tetragonal BaCo₂Sn₂ in I4/mmm by PBEsol => volume 22 Å³ per atom